First-principles data

InAlO3 (R3c), (11-20) surface, 5.2 Å film by DFT-PBE => mean nearest-neighbour (NN) spacing 1.928 Å, extent of the slab's atomic coordinates along the surface normal 4.379 Å, minimum nearest-neighbour distance 1.846 Å
C2Si (P3m1), (11-20) surface, 8.8 Å film by DFT-PBE => mean nearest-neighbour (NN) spacing 1.674 Å, extent of the slab's atomic coordinates along the surface normal 7.754 Å, minimum nearest-neighbour distance 1.427 Å
β-Y$_2$Si$_2$O$_7$ (C2/m), (110) facet, 5.4 Å thin film by DFT-PBEsol => mean nearest-neighbour (NN) spacing 1.734 Å, extent of the slab's atomic coordinates along the surface normal 4.146 Å, minimum nearest-neighbour distance 1.622 Å
HgPb$_3$SeTe$_3$ (Amm2), (010) facet, 6.1 Å thin film by DFT-PBEsol => mean nearest-neighbour (NN) spacing 2.816 Å, extent of the slab's atomic coordinates along the surface normal 5.370 Å, minimum nearest-neighbour distance 2.744 Å
PdNa$_2$As$_2$ (Cmcm), (100) facet, 12.0 Å thin film by DFT-PBE => mean nearest-neighbour (NN) spacing 2.684 Å, extent of the slab's atomic coordinates along the surface normal 10.81 Å, minimum nearest-neighbour distance 2.457 Å
Sb2SeTe2 (R3m), sheet, 1 layer by r2SCAN+D3(BJ) => mean nearest-neighbour (NN) spacing 2.947 Å, separation of the outermost nuclei along the surface normal 7.254 Å, a-axis length 4.177 Å
MoTiN$_2$ (P-3m1), (10-10) facet, 5.0 Å thin film by DFT-PBE => mean nearest-neighbour (NN) spacing 2.047 Å, extent of the slab's atomic coordinates along the surface normal 3.688 Å, minimum nearest-neighbour distance 1.962 Å
NiLaMg$_2$ (Cmcm), (001) facet, 12.4 Å thin film by DFT-PBEsol => mean nearest-neighbour (NN) spacing 2.735 Å, extent of the slab's atomic coordinates along the surface normal 11.32 Å, minimum nearest-neighbour distance 2.644 Å
ZrHf$_2$Se$_5$Te (Cm), 2D sheet, 1 monolayer by PBE+D3(BJ) => mean nearest-neighbour (NN) spacing 2.689 Å, separation of the outermost nuclei along the surface normal 3.488 Å, a-axis length 3.763 Å, cell parameter along the b axis 19.57 Å
NbMoS4 (Pmma), sheet, 1 layer by PBE+D3(BJ) => mean nearest-neighbour (NN) spacing 2.421 Å, separation of the outermost nuclei along the surface normal 3.135 Å, a-axis length 3.245 Å, cell parameter along the b axis 5.625 Å
V$_2$Mn$_2$O$_7$ (C2/m), (010) facet, 8.5 Å thin film by DFT (LDA) => mean nearest-neighbour (NN) spacing 1.757 Å, extent of the slab's atomic coordinates along the surface normal 7.274 Å, minimum nearest-neighbour distance 1.689 Å
ZnNiS$_4$ (P2$_1$/c), (010) facet, 5.7 Å thin film by DFT-r2SCAN => mean nearest-neighbour (NN) spacing 2.173 Å, extent of the slab's atomic coordinates along the surface normal 4.194 Å, minimum nearest-neighbour distance 2.081 Å
AlLiO$_2$ (P4$_1$2$_1$2), (001) facet, 4.7 Å thin film by DFT-PBE => mean nearest-neighbour (NN) spacing 1.742 Å, extent of the slab's atomic coordinates along the surface normal 3.349 Å, minimum nearest-neighbour distance 1.677 Å
PtNi, (100)-oriented slab, around 9 Å thick, {111} surface in the parent cubic setting, substitutional Ru on the outermost Pt sites by DFT-PBE => mean nearest-neighbour (NN) spacing 2.557 Å, separation of the outermost nuclei along the surface normal 6.433 Å, nearest-neighbour separation between a substitutional atom and the host film 2.546 Å
VTaN$_2$ (P-6m2), (11-20) facet, 8.6 Å thin film by DFT-PBE => mean nearest-neighbour (NN) spacing 2.050 Å, extent of the slab's atomic coordinates along the surface normal 7.161 Å, minimum nearest-neighbour distance 1.924 Å
Hf$_4$CP$_4$ (I4/mmm), (100) facet, 9.1 Å thin film by DFT-PBEsol => mean nearest-neighbour (NN) spacing 2.387 Å, extent of the slab's atomic coordinates along the surface normal 7.633 Å, minimum nearest-neighbour distance 2.039 Å
ilmenite SnCdO$_3$, (11-20) facet, 5.5 Å thin film by DFT-r2SCAN => mean nearest-neighbour (NN) spacing 2.045 Å, extent of the slab's atomic coordinates along the surface normal 4.579 Å, minimum nearest-neighbour distance 1.986 Å
Ti$_2$HfSi$_3$C$_6$ (Cm), (010) facet, 14.5 Å thin film by DFT-PBE => mean nearest-neighbour (NN) spacing 1.927 Å, extent of the slab's atomic coordinates along the surface normal 13.27 Å, minimum nearest-neighbour distance 1.811 Å
B2 MgAu (Pm-3m), (110) surface, 9.2 Å film by DFT-PBEsol => mean nearest-neighbour (NN) spacing 2.799 Å, extent of the slab's atomic coordinates along the surface normal 7.105 Å, minimum nearest-neighbour distance 2.768 Å
1T-TiSe$_2$ (P-3m1), 2D sheet, 2 ML by PBE+D3(BJ) => mean nearest-neighbour (NN) spacing 2.543 Å, separation of the outermost nuclei along the surface normal 9.073 Å, average spacing between neighboring layers 5.936 Å
orthorhombic PdGe, (001) facet, 9.5 Å thin film by DFT-PBE => mean nearest-neighbour (NN) spacing 2.519 Å, extent of the slab's atomic coordinates along the surface normal 8.483 Å, minimum nearest-neighbour distance 2.491 Å
HgSnS$_2$ (R3m), 2D sheet, 3 ML by rev-vdW-DF2 => mean nearest-neighbour (NN) spacing 2.611 Å, separation of the outermost nuclei along the surface normal 20.42 Å, average spacing between neighboring layers 7.705 Å
PdAgLi$_2$ (Fm-3m), (110) facet, 6.3 Å thin film by DFT (LDA) => mean nearest-neighbour (NN) spacing 2.505 Å, extent of the slab's atomic coordinates along the surface normal 4.750 Å, minimum nearest-neighbour distance 2.423 Å
CoAuPb4 (I422), (100) surface, 6.9 Å film by DFT (LDA) => mean nearest-neighbour (NN) spacing 2.651 Å, extent of the slab's atomic coordinates along the surface normal 5.358 Å, minimum nearest-neighbour distance 2.574 Å